[r2SCAN meta-GGA] amorphous InGaZnO₄ quenched at 270 K/ps, O atom (bonded to 1 In and 2 Ga; 1.62 Å from the defect) at interstitial H (charge -1; as a hydroxyl; nearest metals Zn at 2.5 Å, Ga at 2.6 Å, Zn at 2.6 Å, Ga at 2.8 Å and In at 2.8 Å) (remark: such values missed their lab check; a learned potential made the glass; it may ionize in a larger cell; metals trap two of the electrons, and in HSE06 such forms are almost never as stable as charge +1): NQCC C_Q for ¹⁷O = 3.64 MHz, EFG asymmetry parameter η = 0.59